Calculated properties

L12 YbIn3; r²SCAN (remark: doubtful); N(E) within ~0.2 eV of E_F 0.504 states/eV per atom; average Fermi velocity 6.530 10⁵ m/s
Sc4Ir2Si, (0001) surface slab, about 15 Å thick (on the ordered crystal's own axes), with Hf for the outermost Sc; r²SCAN; N(E) within ~0.2 eV of E_F 0.675 states/eV per atom
CaRuCuSi2, (100) surface slab, about 8 Å thick, with Mg for the outermost Ca; LDA; N(E) within ~0.2 eV of E_F 0.638 states/eV per atom
BaAsF in Cmcm; LDA (remark: doubtful); N(E) within ~0.2 eV of E_F 0.169 states/eV per atom
MgLa2Cu2 in P4/mbm, no. 127; optPBE-vdW; N(E) within ~0.2 eV of E_F 0.941 states/eV per atom
CsCl-type LuCd in Pm-3m, no. 221, (110) surface plane, 10.2 Å film; HSE06; N(E) within ~0.2 eV of E_F 0.842 states/eV per atom
RaCrS2 in P4/nmm, no. 129, (100) surface plane, 9.2 Å film; optPBE-vdW; N(E) within ~0.2 eV of E_F 0.357 states/eV per atom; DOS spin polarization near E_F 99.95 %; largest on-site spin moment 3.594 Bohr magnetons
Sc2N in I4_1/amd, no. 141; LDA; N(E) within ~0.2 eV of E_F 1.059 states/eV per atom
body-centered cubic Ta, (311) surface plane, 5.4 Å film; r²SCAN; N(E) within ~0.2 eV of E_F 1.345 states/eV per atom
LaCuIn3 in I4mm, no. 107, (100) surface plane, 6.8 Å film; PBEsol (remark: doubtful); N(E) within ~0.2 eV of E_F 0.579 states/eV per atom
Mg6In2Ga in P-62m, (10-10) surface, 20.8 Å film; r²SCAN (remark: doubtful: the k-mesh, or the interpolation on it, may be too coarse); N(E) within ~0.2 eV of E_F 0.291 states/eV per atom
B2 TiRu in Pm-3m, no. 221, (110) surface plane, 6.5 Å film; LDA; N(E) within ~0.2 eV of E_F 0.774 states/eV per atom